r2SCAN+U run on SrFeF4 (space group I4/mcm) finished: rigidity modulus = 26.1 GPa, Young's modulus of elasticity = 69.6 GPa, ν = 0.33, density = 4.12 g cm⁻³, bulk modulus = 68.3 GPa, universal anisotropy index A^U = 0.23
DFT-r2SCAN run on LaIr3P (space group I4mm, No. 107) finished: rigidity modulus = 79.0 GPa, Young's modulus of elasticity = 210 GPa, ν = 0.33, density = 14.2 g cm⁻³, bulk modulus = 207 GPa, universal anisotropy index A^U = 0.17
DFT-r2SCAN run on Ti6CoAs2 (space group P-62m, No. 189) finished: rigidity modulus = 86.1 GPa, Young's modulus of elasticity = 216 GPa, ν = 0.25, density = 5.91 g cm⁻³, bulk modulus = 145 GPa, universal anisotropy index A^U = 0.16
DFT-r2SCAN run on NiCuSn2 (space group P-3m1, No. 164) finished: rigidity modulus = 46.5 GPa, Young's modulus of elasticity = 122 GPa, ν = 0.31, density = 8.43 g cm⁻³, bulk modulus = 107 GPa, universal anisotropy index A^U = 0.81
DFT-r2SCAN run on Fe2PdPt (space group P4/mmm, No. 123) finished: rigidity modulus = 81.0 GPa, Young's modulus of elasticity = 214 GPa, ν = 0.32, density = 12.4 g cm⁻³, bulk modulus = 199 GPa, universal anisotropy index A^U = 0.90
DFT-r2SCAN run on Sc2AlSi2 (space group Immm, No. 71) finished: rigidity modulus = 71.5 GPa, Young's modulus of elasticity = 175 GPa, ν = 0.23, density = 3.29 g cm⁻³, bulk modulus = 106 GPa, universal anisotropy index A^U = 0.24
r2SCAN+rVV10 run on P2Se3 (space group P21/c, No. 14) finished: rigidity modulus = 12.4 GPa, Young's modulus of elasticity = 30.7 GPa, ν = 0.24, density = 3.93 g cm⁻³, bulk modulus = 14.2 GPa, universal anisotropy index A^U = 5.3
DFT-r2SCAN run on BaCl2·2H2O (space group P21/c, No. 14) finished: rigidity modulus = 12.3 GPa, Young's modulus of elasticity = 32.6 GPa, ν = 0.33, density = 3.11 g cm⁻³, bulk modulus = 31.2 GPa, universal anisotropy index A^U = 0.75 [experiment: density 3.097 g/cm³ (listed as specific gravity)]
DFT-r2SCAN run on LaInSn6 (space group P4/mmm, No. 123) finished: rigidity modulus = 13.5 GPa, Young's modulus of elasticity = 37.3 GPa, ν = 0.38, density = 7.31 g cm⁻³, bulk modulus = 53.9 GPa, universal anisotropy index A^U = 3.0
DFT-r2SCAN run on SrCa2Zn (space group P4mm, No. 99) finished: rigidity modulus = 13.8 GPa, Young's modulus of elasticity = 34.0 GPa, ν = 0.23, density = 2.69 g cm⁻³, bulk modulus = 21.1 GPa, universal anisotropy index A^U = 0.17
DFT-r2SCAN run on Ti4AuGaC2 (space group P-6m2, No. 187) finished: rigidity modulus = 90.6 GPa, Young's modulus of elasticity = 229 GPa, ν = 0.26, density = 7.29 g cm⁻³, bulk modulus = 160 GPa, universal anisotropy index A^U = 0.20
r2SCAN+U run on Y2MoO5 (space group Pnma) finished: rigidity modulus = 110 GPa, Young's modulus of elasticity = 279 GPa, ν = 0.27, density = 6.46 g cm⁻³, bulk modulus = 197 GPa, universal anisotropy index A^U = 0.09
DFT-r2SCAN run on RhAl3 (space group P63/mmc, No. 194) finished: rigidity modulus = 68.6 GPa, Young's modulus of elasticity = 178 GPa, ν = 0.30, density = 5.03 g cm⁻³, bulk modulus = 148 GPa, universal anisotropy index A^U = 0.80
DFT-r2SCAN run on Ca2PdAu (space group P4/mmm, No. 123) finished: rigidity modulus = 24.9 GPa, Young's modulus of elasticity = 65.3 GPa, ν = 0.31, density = 7.07 g cm⁻³, bulk modulus = 57.8 GPa, universal anisotropy index A^U = 0.01
DFT-r2SCAN run on TaMo7 (space group P4/mmm, No. 123) finished: rigidity modulus = 121 GPa, Young's modulus of elasticity = 316 GPa, ν = 0.30, density = 11.1 g cm⁻³, bulk modulus = 265 GPa, universal anisotropy index A^U = 0.26
r2SCAN+rVV10 run on C11H18N2O2 (space group P-1, No. 2) finished: rigidity modulus = 6.7 GPa, Young's modulus of elasticity = 16.9 GPa, ν = 0.27, density = 1.34 g cm⁻³, bulk modulus = 11.7 GPa, universal anisotropy index A^U = 1.9